r²SCAN+U gives MgFeGe2O6 in C2/c, #15 a total magnetic moment per atom of 0.00 μB per atom.

r²SCAN gives Y2Co2Ge2C in C2/m, #12 a total magnetic moment per atom of 0.00 μB per atom.

r²SCAN+rVV10 gives NpO2F2 in R-3m, #166 a total magnetic moment per atom of 0.00 μB per atom.

r²SCAN predicts that Sc4Zr in I4/m, #87 has a total magnetic moment per atom of 0.02 μB per atom.